{"formula": "potassium lead tungsten oxide (K2PbW2O8)", "sg": "R-3m, No. 166", "xc": "r2SCAN+rVV10", "total magnetic moment per atom [μB per atom]": 0.00}
{"formula": "lanthanum copper oxysulfide", "sg": "P4/nmm, No. 129", "xc": "r2SCAN meta-GGA", "density [g cm⁻³]": 6.15, "formation energy ΔEcp relative to the most competing phases [meV atom⁻¹]": -21, "cohesive energy [eV/atom]": 5.67, "experimental value": "density 6.14 g/cm³ (measured density)"}
{"formula": "Th2SiAs", "sg": "P4/mmm, No. 123", "xc": "r2SCAN meta-GGA", "minimum over directions of the r2SCAN phonon-limited resistivity ρ at 300 K [μΩ·cm]": 19.59, "resistivity ratio of the least conductive to the most conductive direction at the r2SCAN level": 1.13, "Ziman resistivity ρe-ph at T = 77 K (r²SCAN) [μΩ·cm]": 3.32, "phonon-limited temperature coefficient of resistivity α (r2SCAN, 300 K) [% per K]": 0.37, "Drude relaxation time at 300 K (r2SCAN) [fs]": 15.3, "r2SCAN plasma frequency [eV]": 3.89}
{"formula": "NH4Na2I3", "sg": "Imm2", "xc": "r2SCAN, of the electrons alone, at long wavelengths", "refractive index anisotropy (Δn)": 0.003, "refractive index (RI)": 1.748}
{"formula": "Th2Tl intermetallic", "sg": "I4/mcm, No. 140", "xc": "r2SCAN meta-GGA", "total magnetic moment per atom [μB per atom]": 0.00}
{"formula": "Rb4KF5", "sg": "I4/m", "xc": "r2SCAN meta-GGA", "atomic volume [Å³ per atom]": 21.7}
{"formula": "Ag7(PO4)Te2", "sg": "R3, No. 146", "xc": "HSE06 hybrid DFT", "atomic volume [Å³ per atom]": 22.6}
{"formula": "barium copper zirconium sulfide (Ba2Cu2ZrS5)", "sg": "C2/m, No. 12", "xc": "r2SCAN meta-GGA", "high-frequency dielectric constant": 7.94}
{"formula": "AuSe2Cl", "sg": "Cmcm", "case": "temperature: 300, doping: 20", "xc": "scattering in proportion to the density of states in r2SCAN with spin-orbit coupling", "Seebeck coefficient at 300 K and an electron concentration of 10²⁰ cm⁻³ with a scattering rate proportional to the density of states [uV/K]": 8, "S (p = 10²⁰ cm⁻³, T = 300 K, τ⁻¹ ∝ DOS) [uV/K]": 47}
{"formula": "BaB2C6", "sg": "Fmm2, No. 42", "xc": "r2SCAN meta-GGA", "density [g cm⁻³]": 3.17, "formation energy ΔEcp relative to the most competing phases [meV atom⁻¹]": -15, "cohesive energy [eV/atom]": 6.93, "DOS at EF [per eV per atom]": 0.03}
{"formula": "Cs2LiPO4", "sg": "Cmc21, No. 36", "xc": "r2SCAN, static, by perturbation theory", "zero-frequency second-order non-linear optical coefficient d of the powder [pm/V]": 1.13, "zero-frequency NLO coefficient d for co-polarized fields, maximized over direction [pm/V]": 1.64}
{"formula": "LiTi3N4", "sg": "R-3m", "xc": "r2SCAN meta-GGA", "density [g cm⁻³]": 4.48, "formation energy ΔEcp relative to the most competing phases [meV atom⁻¹]": 42, "cohesive energy [eV/atom]": 6.02, "DOS at EF [per eV per atom]": 0.27}
{"formula": "AgHg2TaF6", "sg": "P-31m", "xc": "r2SCAN+rVV10", "atomic volume [Å³ per atom]": 15.7}
{"formula": "Pd2SbTe", "sg": "P-6m2", "xc": "r2SCAN, from the optical spectrum", "intraband plasma frequency [eV]": 5.53}
{"formula": "lithium zinc tin telluride (Li2ZnSnTe4)", "sg": "I-4, No. 82", "xc": "r2SCAN meta-GGA", "formation energy per atom [eV/atom]": -0.68}
{"formula": "HgBr", "sg": "I4/mmm", "xc": "r2SCAN+D4", "density [g cm⁻³]": 7.59, "formation energy ΔEcp relative to the most competing phases [meV atom⁻¹]": -65, "experimental value": "density 7.51 g/cm³"}